According to PBE, InSc4N5 (space group R-3m, No. 166) (-1.6% biaxial strain in the (0001) plane) has a mean atomic volume of 11.5 Å3/atom.
According to WC, PbMg5S3Se3 (space group Cm) (at 2 GPa) has a theoretical band-gap energy of 2.07 eV.